Computed values

According to mBJ, ordered Cd$_{0.4}$Zn$_{0.6}$S (space group R3m) (-3% (11$\bar{2}$0) biaxial strain) has a directional harmonic mean hole mass ⟨1/m$_{h}$*⟩⁻¹ of 0.744 m₀.
At the PBEsol level, lithium copper oxide (LiCuO$_{2}$) (space group P3m1) shows a mean atomic volume of 9.4 Å^3/atom.
According to r²SCAN, HfZrTi2O8 (space group Cmm2) (+1% uniaxial strain along [100], other dimensions held) has a directional harmonic mean hole mass ⟨1/m$_{h}$*⟩⁻¹ of 2.463 m₀, an energy difference ΔE with respect to the unstrained lattice of 1.584 meV per atom and a uniaxial stress σ (positive in tension) of 4.324 GPa.
According to MACE-MPA-0 (machine-learned potential), ordered Ge$_{0.25}$Si$_{0.75}$ (space group C2) has a mean atomic volume of 19.1 Å^3/atom.